{"formula": "tetragonal Al3Nb", "sg": "I4/mmm, tetragonal", "case": "vacancies created by randomly removing Nb atoms, D022 structure, 6.2 per 100 lattice sites, or 25% of the Nb sites", "xc": "PBEsol", "root-mean-square displacement of atoms from their ideal lattice positions [Å]": 0.08, "largest principal strain against the perfect crystal at equal volume (in any cell, uncertain by up to 2 points) [%]": 0.1}
{"formula": "tetragonal Al4Ca", "sg": "I4/mmm, tetragonal", "case": "vacancies created by randomly removing Al atoms, 6.0 per 100 lattice sites, or 8% of the Al sites", "xc": "PBEsol", "remark": "the lattice partly rebuilt itself on relaxing; a cell changed shape, which a film might not allow", "root-mean-square displacement of atoms from their ideal lattice positions [Å]": 0.52, "largest principal strain against the perfect crystal at equal volume (in any cell, uncertain by up to 2 points) [%]": 3.9}